First-principles data

Formula  Space group  Functional  Site moments (Cu) [μB]
Sc2CuGe  P2_1/m  r²SCAN  0.04